Calculated properties

formula & space group & case & theory & remark & result \\
\hline
AgInSTe & Cc, no. 9 & point defect Ag_In & r2SCAN+rVV10 with HSE06 band edges & further charges may be stable & double acceptor level (-/2-) above Ev 0.92 eV; double acceptor level (-/2-) below Ec 0.23 eV \\
kesterite Cu2ZnGeS4 & I-4 & Li on Zn's site & r2SCAN with HSE06 band edges & - & acceptor level (0/-) above Ev 0.07 eV; acceptor level (0/-) below Ec 1.83 eV \\
Rh2Se4Zn & Fd-3m, no. 227 & point defect Vac_Se, under the most favorable growth conditions for the defect & r2SCAN with HSE06 band edges & - & formation energy ΔEf with the Fermi level at the center of the bandgap 1.95 eV \\
MoS2 & P63/mmc & Ni on Mo's site, in the growth that favours it most & r2SCAN+rVV10 with HSE06 band edges & The perfect crystal gains by a distortion that a defect or a carrier set off in another calculation, so it is probably unstable at 0 K, and these numbers are for the undistorted form & E_f(q = +2, EF = E_VBM) 3.13 eV; E_f(q = +1, EF = E_VBM) 2.72 eV; E_f(q = 0, EF = E_VBM) 3.00 eV; E_f(q = -1, EF = E_VBM) 3.95 eV; E_f(q = -2, EF = E_VBM) 5.59 eV \\